Computed values

Q: What does PET-OMAD-S (machine-learned potential) give for PdAuIn8 (C222) (remark: without LO-TO splitting)?
A: The top optical phonon is 162 cm⁻¹.

Q: What does GFN1-xTB (tight binding) give for a 2D sheet of carbon (-2% in-plane uniaxial strain perpendicular to the shortest lattice vector) (remark: without LO-TO splitting)?
A: The top optical phonon is 1558 cm⁻¹.

Task: estimate the DFT (LDA) result for hexagonal B$_{2}$NP (#187) (remark: without LO-TO splitting).
Answer: top optical phonon 1385 cm⁻¹

Task: estimate the PET-OMat-S (machine-learned potential) result for trigonal GaAlNP (#156) (under uniaxial strain of -1.2% in the [11-20] direction) (remark: without LO-TO splitting).
Answer: top optical phonon 646 cm⁻¹